DFT results

a-Ga-Zn-O (cation ratio Ga:Zn = 1:5), H atom (neighbours Zn at 1.67 Å (which has 3 O), Zn at 1.69 Å (3 O); nearest O at 2.79 and 2.87 Å) at an O vacancy holding one H (charge 0; as H on metal; the missing O was bonded to 1 Ga and 2 Zn; nearest metals Ga at 1.8 Å, Zn at 1.9 Å, Zn at 1.9 Å, Zn at 3.2 Å and Zn at 3.3 Å) by LAK on r2SCAN geometries (remark: not checked against measurements; a learned potential made the glass; it may ionize in a larger cell; this form is never the stable one in HSE06) → isotropic ¹H hyperfine coupling 139 MHz, principal ¹H hyperfine value (smallest in size) 136 MHz, principal ¹H hyperfine value (middle in size) 137 MHz, principal ¹H hyperfine value (largest in size) 146 MHz